Calculated properties

[DFT-r2SCAN] In2Al2AsSb3 (P3m1), (11-20) surface, 6.6 Å film: average nearest-neighbor distance = 2.623 angstrom, slab thickness between the outermost nuclei = 5.165 angstrom, separation of the closest pair of atoms = 2.406 angstrom
[r²SCAN+SOC] InSnBi (I4mm), (100) surface, 9.0 Å film: work function Φ = 4.05 eV
[PET-OMat-S (machine-learned potential)] tetragonal V2Ti2ZrN5(110) surface (I4/mmm, tetragonal), 6.4 Å thick film: surface energy γ = 0.89 J/m^2
[MACE-MPA-0 (machine-learned potential)] rhombohedral ZrHfPb2O6 (R-3, rhombohedral): maximum zone-centre vibrational frequency of the computational cell = 746.8 cm⁻¹
[optPBE-vdW] cubic AlZnRhIr (F-43m, cubic), substitutional nickel on the rhodium site (Ni_Rh), 1 in every 8 substituted (remark: doubtful): ΔE_sub = 0.49 eV
[vdW-DF-cx] tetragonal NiPd3(100) surface (I4/mmm, tetragonal), 5.7 Å thick film: density of states within about 0.2 eV of the Fermi energy = 1.739 states/eV per atom, DOS spin polarization near EF = -59.06 %, maximum site-projected spin moment = 0.969 μB
[MS0] A15 Mo(001) surface, 8.1 Å thick film (remark: doubtful): density of states within about 0.2 eV of the Fermi energy = 0.854 states/eV per atom
[AM05] rhombohedral Cd5Se3Te2 (R3m, rhombohedral) (remark: doubtful: it includes the strain energy of another functional's geometry): formation energy from the elements = -0.46 eV per atom
[DFT-r2SCAN] cubic ZnAg2Mg (Fm-3m, cubic): density of states within about 0.2 eV of the Fermi energy = 0.248 states/eV per atom, average band velocity magnitude at EF = 14.07 10⁵ m/s
[optB86b-vdW] orthorhombic RuNb3(110) surface (Cmcm, orthorhombic), 10.4 Å thick film: work function Φ = 3.86 eV
[SevenNet-0 (machine-learned potential)] tetragonal SnZrSiGeO8 (I-4m2, tetragonal): incompressibility = 187 GPa
[DFT-r2SCAN] cubic Cu2PdPt(110) surface (Fm-3m, cubic), 6.3 Å thick film: surface energy γ = 1.72 J/m^2
[DFT-r2SCAN] rhombohedral CaKBr3(11-20) surface (R-3, rhombohedral), 7.6 Å thick film: EA = 2.03 eV
[WC] hexagonal AuAgK2Te2(11-20) surface (P-6m2, hexagonal), 4.7 Å thick film (remark: doubtful: it includes the strain energy of another functional's geometry): surface energy γ = 0.39 J/m^2
[r²SCAN+D3(BJ)] BaSb2B2O7 (R32): electron effective mass = 0.65 mₑ
[DFT-HSE06] rhombohedral ZnCd4Se2Te3(11-20) surface (R3m, rhombohedral), 6.6 Å thick film: calculated band-gap energy = 2.30 eV
[DFT-r2SCAN] MnP-type WP, substitutional silver on the tungsten site (Ag_W), 1 in every 16 substituted: a-axis length = 5.761 angstrom, b lattice parameter = 3.290 angstrom, c-axis lattice parameter = 6.219 angstrom, average distance from the dopant site to its 6 nearest neighbors = 2.563 angstrom, ΔV_atom/V_atom = 1.339 %
[DFT-HSE06] orthorhombic Pt2Nb(110) surface (Immm, orthorhombic), 9.1 Å thick film: work function Φ = 4.87 eV
[DFT-r2SCAN] cubic Ni6Sc2B(111) surface (Fm-3m, cubic), 4.3 Å thick film: work function Φ = 4.27 eV
[DFT-HSE06] orthorhombic CaBa5(110) surface (Amm2, orthorhombic), 9.1 Å thick film: density of states within about 0.2 eV of the Fermi energy = 1.244 states/eV per atom
[DFT-PBEsol] rhombohedral IrKS2 (R-3m, rhombohedral), neutral missing iridium atom (v_Ir), 28 atoms per supercell (remark: doubtful: the moment doesn't fit the electron count, so bands are partly filled on this k-mesh): net spin magnetisation per cell = 0.791 μB, maximum site-projected spin moment = 0.051 μB
[HISS] tetragonal Ag2NaAsO4(100) surface (I-42m, tetragonal), 4.9 Å thick film: ionization potential = 6.38 eV
[rev-vdW-DF2] monoclinic Ca4SO3Cl4 (C2, monoclinic) (remark: doubtful: the cell and its end members may not have kept one structure): excess enthalpy over a mechanical mixture of C2/m CaOCl and C2/m CaSCl = 7.154 meV per atom
[DFT-PBEsol] In7AsSb6 (Cm), Cd substituting for In (site 7 of 7), 1 in 21: density of states within about 0.4 eV of the Fermi energy = 0.142 states/eV per atom